TaW6Cu intermetallic in No. 123 / r2SCAN+rVV10 / calculated band gap 0.0 eV
iridium copper nitride IrCuN4 in No. 65 / PBEsol+DMFT / calculated band gap 0.0 eV
C4H12Al2B12Cl12 in No. 14, 1 GPa / DD-r2SCANH / calculated band gap 6.0 eV
SnCrSrBaO6 in No. 216 / HSEsol / calculated band gap 0.0 eV
ScB4N5 in No. 82 / DD-RSH-CAM / calculated band gap 5.5 eV
In4HgAs4S in No. 160, cell parameters taken from HgIn4As4Se / DFT (r2SCAN) / calculated band gap 0.0 eV
cobalt palladium zirconium silicide CoPdZrSi2 in No. 22, chemically ordered, F222 / hybrid DFT (HSE06) / calculated band gap 0.0 eV
WIr2Co intermetallic in No. 40 / HSEsol+SOC / calculated band gap 0.0 eV